DFT results

According to r2SCAN, ScHf2Zr [Imm2, #44] has a reflectance at 450 nm of 55 %, a reflectance at 550 nm of 59 %, a reflectance at 633 nm of 53 % and a reflectance at 650 nm of 52 %. According to r2SCAN, Li9Ge4 [Cmcm, #63] has a reflectance at 450 nm of 28 %, a reflectance at 550 nm of 27 %, a reflectance at 633 nm of 36 % and a reflectance at 650 nm of 39 %. At the r2SCAN level, ScPdSn [P-62m, #189] shows a reflectance at 450 nm of 43 %, a reflectance at 550 nm of 49 %, a reflectance at 633 nm of 49 % and a reflectance at 650 nm of 49 %. At the r2SCAN level, Sc2Mg2Tc [I4/mmm, #139] shows a reflectance at 450 nm of 51 %, a reflectance at 550 nm of 54 %, a reflectance at 633 nm of 57 % and a reflectance at 650 nm of 57 %. According to r2SCAN, In2Ga [I4/mcm, #140] has a reflectance at 450 nm of 88 %, a reflectance at 550 nm of 88 %, a reflectance at 633 nm of 88 % and a reflectance at 650 nm of 88 %. According to r2SCAN, Cu4ZnGe [Cmcm, #63] has a reflectance at 450 nm of 65 %, a reflectance at 550 nm of 73 %, a reflectance at 633 nm of 75 % and a reflectance at 650 nm of 76 %. At the r2SCAN level, Ca3In2Sn [Cmmm, #65] shows a reflectance at 450 nm of 54 %, a reflectance at 550 nm of 60 %, a reflectance at 633 nm of 69 % and a reflectance at 650 nm of 70 %. According to r2SCAN, Hf3NiIr2Zn2Al [Amm2, #38] has a reflectance at 450 nm of 53 %, a reflectance at 550 nm of 51 %, a reflectance at 633 nm of 51 % and a reflectance at 650 nm of 52 %. At the r2SCAN level, Ca4Al5 [P63/mmc, #194] shows a reflectance at 450 nm of 55 %, a reflectance at 550 nm of 56 %, a reflectance at 633 nm of 57 % and a reflectance at 650 nm of 57 %. At the r2SCAN level, Au4In2AlSn3 [P3m1] shows a reflectance at 450 nm of 73 %, a reflectance at 550 nm of 76 %, a reflectance at 633 nm of 75 % and a reflectance at 650 nm of 74 %. At the r2SCAN level, Hf2PtGe2 [C2/m] shows a reflectance at 450 nm of 51 %, a reflectance at 550 nm of 50 %, a reflectance at 633 nm of 50 % and a reflectance at 650 nm of 50 %. At the r2SCAN level, Y2NiSn [P21/m, #11] shows a reflectance at 450 nm of 42 %, a reflectance at 550 nm of 52 %, a reflectance at 633 nm of 54 % and a reflectance at 650 nm of 53 %. According to r2SCAN, LaNb2Al4 [I4/mmm, #139] has a reflectance at 450 nm of 56 %, a reflectance at 550 nm of 51 %, a reflectance at 633 nm of 48 % and a reflectance at 650 nm of 49 %. According to r2SCAN, Y2Ni3Si2 [C2/m] has a reflectance at 450 nm of 43 %, a reflectance at 550 nm of 50 %, a reflectance at 633 nm of 53 % and a reflectance at 650 nm of 54 %. According to r2SCAN, TiPt6Zn [P4/mmm, #123] has a reflectance at 450 nm of 68 %, a reflectance at 550 nm of 65 %, a reflectance at 633 nm of 58 % and a reflectance at 650 nm of 58 %. According to r2SCAN, Sr2AlSn2 [Ibam, #72] has a reflectance at 450 nm of 49 %, a reflectance at 550 nm of 39 %, a reflectance at 633 nm of 36 % and a reflectance at 650 nm of 37 %. According to r2SCAN, MgAu6Ge [I4/mmm, #139] has a reflectance at 450 nm of 60 %, a reflectance at 550 nm of 60 %, a reflectance at 633 nm of 68 % and a reflectance at 650 nm of 69 %. According to r2SCAN, BaAu9Zn3 [C2/m] has a reflectance at 450 nm of 62 %, a reflectance at 550 nm of 72 %, a reflectance at 633 nm of 75 % and a reflectance at 650 nm of 75 %. According to r2SCAN, YScAs2 [R-3m, #166] has a reflectance at 450 nm of 38 %, a reflectance at 550 nm of 39 %, a reflectance at 633 nm of 40 % and a reflectance at 650 nm of 40 %. At the r2SCAN level, La3Ru2In3 [C2/m] shows a reflectance at 450 nm of 47 %, a reflectance at 550 nm of 54 %, a reflectance at 633 nm of 53 % and a reflectance at 650 nm of 53 %. According to r2SCAN, Cu2RhSe4 [P2/m, #10] has a reflectance at 450 nm of 45 %, a reflectance at 550 nm of 43 %, a reflectance at 633 nm of 39 % and a reflectance at 650 nm of 39 %. According to r2SCAN+rVV10, BaSn2As2 [R-3m, #166] has a reflectance at 450 nm of 51 %, a reflectance at 550 nm of 53 %, a reflectance at 633 nm of 47 % and a reflectance at 650 nm of 47 %. At the r2SCAN level, MoCoZn [I4mm, #107] shows a reflectance at 450 nm of 56 %, a reflectance at 550 nm of 58 %, a reflectance at 633 nm of 59 % and a reflectance at 650 nm of 59 %. At the r2SCAN level, Sc4PTe3 [Cmmm] shows a reflectance at 450 nm of 26 %, a reflectance at 550 nm of 29 %, a reflectance at 633 nm of 31 % and a reflectance at 650 nm of 31 %. At the r2SCAN level, Sc2RhSn6 [Cmmm, #65] shows a reflectance at 450 nm of 56 %, a reflectance at 550 nm of 55 %, a reflectance at 633 nm of 58 % and a reflectance at 650 nm of 58 %. At the r2SCAN level, SrNiPdP2 [I-4m2, #119] shows a reflectance at 450 nm of 47 %, a reflectance at 550 nm of 39 %, a reflectance at 633 nm of 44 % and a reflectance at 650 nm of 44 %. According to r2SCAN, Ca4AuSnN2 [Amm2, #38] has a reflectance at 450 nm of 38 %, a reflectance at 550 nm of 30 %, a reflectance at 633 nm of 29 % and a reflectance at 650 nm of 29 %. According to r2SCAN, TaRh2Zn [I4/mmm, #139] has a reflectance at 450 nm of 51 %, a reflectance at 550 nm of 51 %, a reflectance at 633 nm of 50 % and a reflectance at 650 nm of 49 %. According to r2SCAN, YIrSbO [P4/nmm, #129] has a reflectance at 450 nm of 41 %, a reflectance at 550 nm of 42 %, a reflectance at 633 nm of 40 % and a reflectance at 650 nm of 39 %. At the r2SCAN level, PrAl2Si2 [P-3m1, #164] shows a reflectance at 450 nm of 49 %, a reflectance at 550 nm of 45 %, a reflectance at 633 nm of 43 % and a reflectance at 650 nm of 43 %. At the r2SCAN level, Ti6NbRh5 [Immm] shows a reflectance at 450 nm of 50 %, a reflectance at 550 nm of 61 %, a reflectance at 633 nm of 63 % and a reflectance at 650 nm of 63 %. According to r2SCAN, LaRhCuGaSn [P4/nmm, #129] has a reflectance at 450 nm of 45 %, a reflectance at 550 nm of 54 %, a reflectance at 633 nm of 56 % and a reflectance at 650 nm of 55 %.